Ti4Mo3Al9 (P4/mmm), V substituting for Ti (site 2 of 3), 1 in 8; r2SCAN-L (remark: doubtful: it includes the strain energy of another functional's geometry); substitution energy: 0.42 eV
Ti2MnFe (Fm-3m); r2SCAN (remark: doubtful); lattice constant a: 5.920 Å